formula & symmetry & system & lab value & theory & result \\
\hline
titanium hafnium boride TiHf3B4 & Pmm2 & - & - & DFT-PBEsol & Debye temperature from elastic constants 558.8 K \\
TiS2 & R3m & on the lattice of TiSe2 & - & rVV10 & softest optical mode frequency at q = 0 (negative if unstable) -56.44 1/cm \\
copper (Cu) & - & (110) in-plane biaxial strain of +1% & unstrained Cu (Fm-3m): electron–phonon coupling constant 0.13 (average over Fermi surface) & DFT-PBEsol & electron-phonon coupling constant λ 0.123; mean free path le of conduction electrons at 300 K 39.90 nm \\
Zn4As2IBr & I-4 & (100) in-plane biaxial strain of -1.6% & - & DFT-PBEsol & cell volume per atom 25.2 Å^3/atom \\